Simulation summary

Compound, Space group, Theory, Elastic stiffness constant C24 [GPa], Elastic stiffness constant C25 [GPa], Elastic stiffness constant C26 [GPa], Elastic stiffness constant C34 [GPa], Elastic stiffness constant C35 [GPa], Elastic stiffness constant C36 [GPa]
V6ZnGa2, P-1, r2SCAN meta-GGA, 9.8, 19.8, -8.5, -5.1, -20.5, 16.4